DFT results

gallium (Ga) (Cmcm), r2SCAN-relaxed structure, a < c < b | r²SCAN+SOC (remark: the lattice has imaginary phonons at 295 K in one or more functionals) | mean Fermi velocity v_F 16.6 ×10⁵ m/s
Li3 Pb1 (Fm-3m), at the r2SCAN equilibrium geometry | LAK | mean Fermi velocity v_F 9.45 ×10⁵ m/s
reaction Rh(acac)* → Rh* + acac* on Rh(111), acac: acetylacetonate | optB88-vdW//rev-vdW-DF2 (remark: this method puts whole depositions too far uphill) | reaction energy at infinite separation of the adsorbed species 0.23 eV
amorphous In-Ga-Zn-O (In:Ga:Zn = 1:3:6), O atom (bonded to 1 Ga and 2 Zn; 3.70 Å from the defect) at an O vacancy (charge +2; the missing O was bonded to 1 In and 2 Zn; nearest metals In at 2.1 Å, Zn at 2.3 Å, Zn at 3.0 Å, Ga at 3.3 Å and Zn at 3.4 Å) | r²SCAN (remark: not checked against measurements; a learned potential made the glass; without the cell's charged background, about 0.2 eV higher per unit of positive charge; with the core hole its sign may differ) | O 1s BE shift (initial state only) vs. mean O BE of the defect-free film -0.08 eV | initial-state O 1s core-level shift (CLS) from the same atom's binding energy in the pristine structure 0.28 eV
Co1 Nb4 P1 (P4/mcc), at the r2SCAN equilibrium geometry | LAK + Boltzmann transport with a constant relaxation time (remark: the same calculation in r2SCAN missed its lab check on Hall coefficients for a constant mean free path; the mean Hall coefficient's sign depends on the scattering that is assumed) | ordinary low-field Hall coefficient R_H for B ∥ a at 295 K (negative for electrons) -13.2 ×10⁻¹⁰ m³/C | low-field ordinary R_H (295 K, H ∥ c) -4.53 ×10⁻¹⁰ m³/C | ordinary Hall effect (OHE) coefficient averaged over orientations at 295 K (weak field, negative for electrons) -10.3 ×10⁻¹⁰ m³/C
substitutional Sn on the Si site 3.5 Å below the Ni-terminated δ-Ni2Si(100) surface, axes chosen so that b < a < c | rev-vdW-DF2 (remark: this method missed its lab check on pure metals; the clean slab may be magnetic) | energy change on replacing one silicon atom with tin (source: solid α-tin, sink: solid silicon) 1.66 eV
electron-impact dissociative attachment of CuF(NH2) gas forming Cu(NH2) and F⁻ | PBE0-D3(BJ)//ωB97X-D3(BJ) (remark: not checked against measurements; the double hybrid and the other functionals disagree) | thermochemical threshold E_th(0 K) 1.06 eV
bare cobalt(0001), reaction Hf(NMe2)4 → Hf(NMe2)3* + NMe2* (Hf(NMe2)4 = tetrakis(dimethylamido)hafnium) at a full inhibitor layer of butanethiol (bound by BuSH → C4H9S* + ½ H2; 6.1 per nm²), less one molecule per cell,, A = 1.47 nm², P = 10 Pa | transition-state theory on rev-vdW-DF2//r²SCAN+rVV10 (remark: not checked against measurements; a structure isn't fully relaxed; a surface atom is drawn up, over an unknown barrier; from a constrained structure, not a true saddle; with estimated vibrations) | log k (base 10, k in s⁻¹) for the surface reaction from the adsorbed state at 250 °C -38.8
Ta30Al45N25 as a non-crystalline solid, melt-quench model | GGA-PBEsol (remark: a learned potential made the glass) | density (ρ) 8.05 g/cm³
MoO2(NH)Br* → MoO2(HBr)N* on the Mo/N-terminated β-Mo2N(001) surface | rev-vdW-DF2 (remark: this method missed its lab check; the program warned about an electronic state; a reactant or product has no intact minimum) | E_a from the adsorbed reactant 2.40 eV
AlFI2 adsorbed on the Al/Ir-terminated IrAl(110) surface | rev-vdW-DF2 (remark: this method missed its lab check; some starts fell apart, so it may be short-lived) | adsorption energy, with more negative values meaning stronger binding -3.17 eV | formation energy relative to Al(s), HF(g), HI(g) and H2(g) -6.21 eV
amorphous InGaZnO4 with 6.9 OH per nm², C atom (in CH4GaO; bonded to 3 H and Ga) of the adsorbed product of the step O-GaMe2* + H2O → O-GaMe(OH)* + CH4 (earlier: GaMe3 binds at O-H and loses Me as CH4), coverage 0.86 per nm² | HSE06 ΔSCF on r²SCAN+rVV10 geometries (remark: not checked against measurements; one small patch, and a learned potential made the glass; the surface is metastable, as it has a lower form; the product may have lower forms) | C 1s core-level shift relative to C bonded to 3 H and Ga in gas-phase GaMe3 -0.07 eV